Calculated properties

r2SCAN+rVV10 gives the etch step (*O)HfF3 + HCl(g) → *OH + HfClF3(g) (HCl breaking the last Hf-O back bond; once the site has reacted with 2 HF; Hf in place of the reacting Si atom; the site also has a dative bond to *OH) on OH-terminated SiO2(101) (α-cristobalite, single silanols, 4.9 OH nm⁻²) (in-plane cell area of 1.63 nm²) (remark: the reference surface relaxed to a lower form; the saddle covers only a later part of the step; charges from the smooth valence density) a Bader charge of the reacting Hf atom at the transition state of 2.73 e, a Bader charge of the reacting Cl atom at the transition state of -0.53 e and a Bader charge of the reacting H atom at the transition state of 0.49 e.